Computed values

DFT (PBEsol) predicts that Be2Hg2MgS5 (space group I-4m2, no. 119) (lattice fixed to that of MgHg2Be2Se5) has a calculated band gap of 0.94 eV.
DFT (PBEsol) predicts that PbHf2KS6 (space group C2/c, no. 15) has an E_f of -1.17 eV per atom.
HISS+SOC gives Al2Ni2TaGe (space group I4/mmm, no. 139) a calculated band gap of 0.00 eV.
DFT (PBEsol) gives Pt2Ta3ZrGe4 (space group P1, no. 1) (P1 ordered phase, 44% dissimilar pairs) an electronic DOS in a window of about ±0.4 eV centered on the Fermi energy of 0.390 states/eV per atom and a ΔE relative to the Cm configuration of -4.592 meV/atom.
HSE12 predicts that CoRhMnSi (space group F-43m, no. 216) (biaxially strained by -3% in the (001) plane, cell otherwise fixed) has a magnetic moment of 1.26 Bohr magnetons per atom.
HSE06+D3(BJ) gives C12H8AuN5O3 (space group C2) an electron effective mass m* of 3.60 m_0.
PET-MAD-S 1.6+D3(BJ) (machine-learned potential) predicts that BAl6P2As5 (space group Imm2) (-0.5% biaxial strain in the (001) plane) has a volume per atom of 20.4 A^3/atom.
hybrid DFT (HSE06) predicts that YbNaO2 (space group R-3m, no. 166) has an electron effective mass m* of 0.39 m_0.